{"formula": "CoNi4Sb4Te", "sg": "Cmcm", "case": "(010) surface", "xc": "r2SCAN meta-GGA", "adsorption energy of H by r2SCAN [eV]": -0.29, "adsorption energy of S by r2SCAN [eV]": -0.49, "adsorption energy of H less that of S by r2SCAN [eV]": 0.20}
{"formula": "TaV2C2As2", "sg": "P-3m1", "xc": "DFT (PBEsol)", "volume [Å³ per atom]": 13}
{"formula": "NiGa2(112)", "sg": "Immm", "case": "ISPIN = 1", "xc": "r2SCAN meta-GGA", "work function [eV]": 4.4}
{"formula": "NaLa4Pd15", "sg": "R-3m", "xc": "r2SCAN meta-GGA", "volume [Å³ per atom]": 18}
{"formula": "Sc2Mg3Si3", "sg": "P63/mcm", "xc": "r2SCAN meta-GGA", "formation energy [eV per atom]": -0.4}
{"formula": "Zn9In(CN2)10", "sg": "P1", "xc": "G0W0 with spin-orbit coupling", "calculated band gap [eV]": 3.8}
{"formula": "Cr4ZrN5", "sg": "C2/m", "case": "(101) surface", "xc": "r2SCAN meta-GGA", "work function [eV]": 3.5}
{"formula": "Cu2MoO6", "sg": "P42/mnm", "xc": "r2SCAN+U", "volume [Å³ per atom]": 10}
{"formula": "Ag2HgSiSe4", "sg": "I-4", "xc": "HSE06 hybrid DFT", "calculated least direct gap [eV]": 1.41, "calculated band gap with spin-orbit coupling [eV]": 1.32}
{"formula": "Ba4Be4Ge19", "sg": "R3c", "xc": "r2SCAN meta-GGA", "calculated band gap [eV]": 0.6}
{"formula": "Zr2NiSi4Te2", "sg": "I4/mmm", "xc": "r2SCAN meta-GGA", "bulk modulus [GPa]": 44}
{"formula": "beta-aluminum titanate", "sg": "Cmcm", "xc": "r2SCAN meta-GGA", "volume [Å³ per atom]": 10}